Computed values

| Crystal | Symmetry | System | Functional | Result |
|---|---|---|---|---|
| Ge1 I4 Pb1 | #12 | free-standing 2D crystal, 4 ML | DFT (r2SCAN) | electron affinity χ 3.8 eV |
| ScFeAl | Amm2 | neutral Sc-on-Al antisite (next to 2 Al, 4 Fe and 6 Sc), 36-atom cell | DFT (r2SCAN) | average displacement of first-nearest-neighbor atoms away from the defect site 0.057 angstrom; displacement d$_{max}$ of the most displaced host atom 0.088 angstrom |
| Pd2 S1 Se1 | #77 | - | DFT-PBEsol | N(E) within ~0.4 eV of E$_F$ 0.383 states/eV per atom; energy relative to the composition-weighted average of PdSe and PdS in their P42/m forms 24.91 meV/atom |
| K1 P1(100) | #19 | film thickness 15.0 Å | SCAN | electron affinity χ 2.4 eV |